First-principles data

At the rev-vdW-DF2 level, the reaction CHCC(C)CC* → CCCC* + CHC* on Ru(10-11) shows a transition-state C–C bond length for the bond being broken of 2.13 Å, a modulus of the imaginary harmonic frequency of the transition structure on a rigid slab of 466 cm⁻¹, a net Bader charge of the adsorbate at the transition state of -1.72 e and a ZPE correction to E_a,fwd of -0.08 eV. According to rev-vdW-DF2, the reaction chain-C6* → CCCCC* + C* on Ni-terminated δ-Ni2Si(100) (axes b < a < c) (chain-C6: a chain of bare carbon atoms) (remark: the barrier may be too low, as DFT didn't follow the whole path) has a transition-state C–C bond length for the bond being broken of 2.12 Å, a modulus of the imaginary harmonic frequency of the transition structure on a rigid slab of 179 cm⁻¹, a net Bader charge of the adsorbate at the transition state of -2.45 e and a ZPE correction to E_a,fwd of -0.05 eV. At the rev-vdW-DF2 level, the splitting of CH3CHC(CH)CHCHCH* into CHCHCHCCH* and CH3CH* on the CoSi2(111) surface with silicon as the outermost layer shows a transition-state C–C bond length for the bond being broken of 2.05 Å, a modulus of the imaginary harmonic frequency of the transition structure on a rigid slab of 241 cm⁻¹, a net Bader charge of the adsorbate at the transition state of -2.53 e and a ZPE correction to E_a,fwd of -0.07 eV. At the rev-vdW-DF2 level, the formation of 2 CCC* from open-chain C6* on the Rh(211) slab (chain-C6: a chain of bare carbon atoms) shows a transition-state C–C bond length for the bond being broken of 2.23 Å, a modulus of the imaginary harmonic frequency of the transition structure on a rigid slab of 425 cm⁻¹, a net Bader charge of the adsorbate at the transition state of -1.48 e and a ZPE correction to E_a,fwd of -0.06 eV. At the rev-vdW-DF2 level, CF3C(O)2CHC(CF3)O(a) → CHC(CF3)O(a) + CF3C(O)O(a) on the copper (111) surface shows a transition-state C–C bond length for the bond being broken of 1.95 Å, a modulus of the imaginary harmonic frequency of the transition structure on a rigid slab of 319 cm⁻¹, a net Bader charge of the adsorbate at the transition state of -1.70 e and a ZPE correction to E_a,fwd of -0.07 eV. At the rev-vdW-DF2 level, NCCN* → 2 CN* on Ir(211) shows a transition-state C–C bond length for the bond being broken of 1.90 Å, a modulus of the imaginary harmonic frequency of the transition structure on a rigid slab of 349 cm⁻¹, a net Bader charge of the adsorbate at the transition state of -0.85 e and a ZPE correction to E_a,fwd of -0.08 eV. At the rev-vdW-DF2 level, splitting of CH3CCHC* into CH3C* + CHC* on the mixed nickel/silicon-terminated NiSi(111) surface shows a transition-state C–C bond length for the bond being broken of 2.73 Å, a modulus of the imaginary harmonic frequency of the transition structure on a rigid slab of 106 cm⁻¹, a net Bader charge of the adsorbate at the transition state of -2.99 e and a ZPE correction to E_a,fwd of -0.11 eV. According to rev-vdW-DF2, CCHCHCC(ads) → CHCHCC(ads) + C(ads) on Mo(111) (remark: a much lower path may exist) has a transition-state C–C bond length for the bond being broken of 1.80 Å, a modulus of the imaginary harmonic frequency of the transition structure on a rigid slab of 230 cm⁻¹, a net Bader charge of the adsorbate at the transition state of -2.89 e and a ZPE correction to E_a,fwd of -0.08 eV.